Calculated properties

ZnIn2SnSb4 (I-42m, No. 121), (100)-oriented surface, film 6.4 angstroms in thickness by LDA -> ionization energy 4.87 eV
orthorhombic BaCu2S2, (001)-oriented surface, film 15.3 angstroms in thickness by PBEsol -> ionization energy 2.85 eV
Cd3ZnSTe3 (R3m, No. 160), (11-20)-oriented surface, film 11.0 angstroms in thickness by HSE12 -> ionization energy 6.00 eV
GaAl2N3 (P31m, No. 157), (10-10)-oriented surface, film 4.7 angstroms in thickness by r2SCAN -> ionization energy 5.59 eV
ZrS2I2 (P-1, No. 2), nanosheet, N = 3 layers by HSE06+D3 -> ionization energy 6.56 eV
AgAlS2 (Pna2_1, No. 33), (010)-oriented surface, film 15.7 angstroms in thickness by PBEsol -> ionization energy 6.12 eV
BeCdSe2 (Pmn2_1, No. 31), (100)-oriented surface, film 9.7 angstroms in thickness by HISS -> ionization energy 6.72 eV
BaSO4 (Pnma), (001) surface, 7.1 Å film by HSE06 -> ionization energy 7.85 eV
HBiSe2O6, nanosheet by HISS (remark: doubtful) -> ionization energy 7.40 eV
ZnPS3, nanosheet by HSEsol -> ionization energy 7.07 eV
RbMgRhCl6 (P312), (11-20) surface, 6.2 Å film by HISS -> ionization energy 8.66 eV
SnSiGe2 (P-3m1), (10-10) surface, 14.3 Å film, hydrogen-capped by r2SCAN -> ionization energy 4.40 eV
CsRbZn2P2 (P-3m1, No. 164), (11-20)-oriented surface, film 8.1 angstroms in thickness by HLE16 -> ionization energy 3.88 eV
InNbO3 (R-3, No. 148), nanosheet, N = 2 layers by mBEEF -> ionization energy 4.58 eV
Ba2ThAg2Se5 (C2/m, No. 12), (010)-oriented surface, film 4.3 angstroms in thickness by PBEsol -> ionization energy 4.80 eV
TaMoReSe6 (Cm), sheet, 1 layer by rVV10 -> ionization energy 5.21 eV
Bi2PoSe2 (R3m, No. 160), nanosheet, 1 monolayer by HSE06+D3(BJ) (remark: doubtful) -> ionization energy 6.27 eV
Sc2S2BrI, nanosheet by HISS (remark: doubtful) -> ionization energy 7.26 eV
Li3ClI2 (Imm2), (100) surface, 6.4 Å film by HSE06 -> ionization energy 7.08 eV
K2UO4 (I4/mmm), (001) surface, 19.8 Å film by r2SCAN+D3(BJ)-ATM -> ionization energy 4.18 eV
PbCdZn2Se4 (I-4), (100) surface, 9.2 Å film by PBEsol -> ionization energy 5.57 eV
Sr2AlBiO6 (I4/m, No. 87), (100)-oriented surface, film 8.3 angstroms in thickness by PBEsol -> ionization energy 5.74 eV
RbK2Bi (P-6m2, No. 187), (11-20)-oriented surface, film 9.3 angstroms in thickness by r2SCAN+D4 -> ionization energy 2.66 eV
ZrI2, substitutional bromine impurity at the iodine site (Br_I) (site 1 of 2) in a sheet, sublattice concentration 1/24 by HISS (remark: doubtful: the step to a band edge, which was taken from another method's bands, may not hold here) -> ionization energy 4.52 eV
ZnO (I4cm, No. 108), (110)-oriented surface, film 9.0 angstroms in thickness by PBEsol -> ionization energy 6.06 eV; vs experiment: ZnO (P63mc): ionisation energy 7.82 eV (photothreshold)
K2RuCl4Br2 (I4/mmm, No. 139), (100)-oriented surface, film 10.4 angstroms in thickness by HSE06 -> ionization energy 7.12 eV
Pb6STe5 (P-3m1, No. 164), (10-10)-oriented surface, film 3.9 angstroms in thickness by optPBE-vdW -> ionization energy 4.61 eV
Ge5S2SeTe2 (Cm, No. 8), (010)-oriented surface, film 7.9 angstroms in thickness by r2SCAN -> ionization energy 4.91 eV
MgPb2I6 (C2/m), sheet, 1 layer by vdW-DF-C09 -> ionization energy 6.22 eV
LiYF4 (I4_1/a, No. 88), (101)-oriented surface, film 9.3 angstroms in thickness by HISS (remark: doubtful: the cell's symmetry or starting geometry may have kept it from a lower structure) -> ionization energy 10.39 eV
rhombohedral InSe, nanosheet, N = 2 layers by HSE06@PBE -> ionization energy 6.03 eV
NaAsS2 (C2/c), (001) surface, 5.5 Å film by rSCAN -> ionization energy 5.49 eV